DFT results

## MnCo3Ge2 in P-3m1
DFT-r2SCAN results
density: 8.90 g/cm³
energy above competing phases: 52 meV/atom
cohesive energy: 4.34 eV/atom
states at Fermi level: 0.32 per eV per atom

## NdCrB4 in Pbam, orthorhombic
r²SCAN+rVV10 results
elongation of the equilibrium shape: 1.029
flatness of the equilibrium shape: 1.01
share of the equilibrium shape on its main form of face: 22 %
mean surface energy of the equilibrium shape: 2.67 J/m²
formation energy of a 5 nm particle: -0.368 eV per atom
sphericity of the equilibrium shape: 0.95

## La2Si3O9 in P63/m
DFT-HSE06 results
calculated least direct gap: 6.31 eV
calculated band gap with spin-orbit coupling: 6.10 eV

## La6CoIn2 in C2/m, monoclinic
DFT-r2SCAN results
energy of formation: -0.4 eV/atom

## PrNi2Ge2 in I4/mmm, interstitial H
DFT-r2SCAN results
remark: 4f moments left out
binding energy of one added H atom: -0.17 eV
volume that one added H atom takes up: 2.8 Å³
change of the cell's net moment with one H atom added: 0.00 μB

## Ti4Hg2N in Fd-3m, cubic
DFT-PBEsol results
energy of formation: -0.6 eV/atom

## HgCd2Se2S in Imm2, orthorhombic, gap: HSE06, wavelength: 589, thickness: 500
r²SCAN with spin-orbit coupling, by independent particles and with the shift to HSE06's gap, where absorption reaches 1 per μm results
photon energy at which absorption reaches 1 per μm with spin-orbit coupling: 1.14 eV

## beta-ThSi2
DFT-r2SCAN results
density: 7.81 g/cm³
energy above competing phases: -30 meV/atom
cohesive energy: 5.72 eV/atom
states at Fermi level: 0.43 per eV per atom
experimental value: density 7.78 g/cm³ (β, hexagonal, theoretical (X-ray) density)

## Mo3Pd13 in Amm2, orthorhombic
DFT-r2SCAN results
shear modulus: 81 GPa
Young's modulus: 215 GPa

## Cu2HgSnTe4 in I-42m
DFT-PBEsol results
volume: 29 Å³/atom

## La4Al2O9(20-1) slab in P21/c, monoclinic
DFT-r2SCAN results
surface energy: 1.1 J/m2

## CaMn2F6 in P42/mnm
a search for hops corrected in HSE06 (with a learned potential, which alone relaxed some or all structures) results
migration barrier for F by vacancies in all three directions, by HSE06: 0.398 eV

## CaGa2Sb2O7 in R32, rhombohedral
G0W0 with spin-orbit coupling results
calculated band gap: 5.3 eV

## CuAl3As2Se2 in P-4m2, tetragonal
DFT-r2SCAN results
density: 4.22 g/cm³
energy above competing phases: 10 meV/atom
cohesive energy: 3.86 eV/atom

## ScMgNi2Ge2 in P21/m, monoclinic, no spin
DFT-r2SCAN results
volume: 15 Å³/atom

## Ir2Pd3 in R-3m, rhombohedral
DFT-r2SCAN results
density: 16.03 g/cm³
energy above competing phases: 31 meV/atom
cohesive energy: 5.28 eV/atom
states at Fermi level: 1.26 per eV per atom

## cubic Na3PSe4 in I-43m, cubic
DFT-r2SCAN results
net moment: 0.0 μB/atom

## FeAl7Si8O28 in P1, triclinic
DFT-r2SCAN results
density: 3.26 g/cm³
energy above competing phases: 18 meV/atom
cohesive energy: 6.38 eV/atom

## CdAl4Sb4S in R3m, rhombohedral
HSE06 with spin-orbit coupling where it matters, averaged at 300 K, over all directions results
mean hole mass in HSE06: 0.30 mₑ

## Pb2TmSbO6 in C2/c
r²SCANh results
volume: 14 Å³/atom

## CaNi2O3(O2) in Pmmn, orthorhombic
DFT-r2SCAN results
net moment: 0.0 μB/atom

## Cd4Te3Se in Pmm2, orthorhombic
DFT-r2SCAN results
volume: 34 Å³/atom

## La4NiO8 in Cmmm
r²SCAN+U results
calculated band gap: 1.1 eV

## Cu2BeGeTe4 in I-4, tetragonal
DFT-HSE06 results
calculated least direct gap: 1.02 eV
calculated band gap with spin-orbit coupling: 0.46 eV

## GeSiSe3 in P21/c, monoclinic
HSE06+D3 results
calculated band gap: 1.5 eV

## Ni3Te2(100) slab in P21/m, monoclinic, no spin
DFT-r2SCAN results
work function: 4.5 eV

## CoHF3 in P21/c, monoclinic
r²SCAN+rVV10 results
bulk modulus: 69 GPa

## Y11Mg9Co4 in Cmmm, orthorhombic
DFT-r2SCAN results
bulk modulus: 48 GPa

## SrAu3In3 in Pmmn, orthorhombic
r²SCAN+rVV10 results
shear modulus: 24 GPa
Young's modulus: 66 GPa

## OF2 in Pnma
HSE06+D3 results
net moment: 0.0 μB/atom

## LiVN2 in Pna21, orthorhombic
DFT-r2SCAN results
energy of formation: -1.0 eV/atom

## monoclinic SrIrO3(130) slab
DFT-r2SCAN results
adsorption energy of H by r2SCAN: -1.461 eV
adsorption energy of CO by r2SCAN: -2.53 eV
adsorption energy of H less that of CO by r2SCAN: 1.07 eV